formula	case	functional	remark	result
bare (010) face of beta-Ga₂O₃	Si atom (in C3H9Si; bonded to 3 C, and to O of the surface) of reacted SiMe3Cl (split into C3H9Si (on O) and Cl (on Ga)), surface coverage 0.73 nm⁻²	r2SCAN ΔSCF on r2SCAN+rVV10 geometries	its lab check passed, but had no case like this; the surface is metastable, as it has a lower form; other products may be lower	core-level Si 2p3/2 binding energy (from the vacuum level of the adsorbate-free surface, calibrated to one measured line) 106.85 eV
Si(111), with one H on each top Si atom	surface Si atom (bonded to 3 Si, and to S of the adsorbate; level with the adsorbate-free surface's top heavy atom) beside reacted atomic S (turned into SH (with H from the slab, on Si)), coverage 0.87 per nm²	r2SCAN ΔSCF on r2SCAN+rVV10 geometries	its lab check passed, but had no case like this; other products may be lower	core-level Si 2p3/2 binding energy (from the vacuum level of the adsorbate-free surface, calibrated to one measured line) 104.55 eV; core-level Si 2p3/2 binding-energy shift (relative to the substrate's own line) 0.55 eV; initial-state part of the Si 2p3/2 shift (relative to the substrate's own line) 0.37 eV; final-state (screening) part of the Si 2p3/2 shift (relative to the substrate's own line) 0.18 eV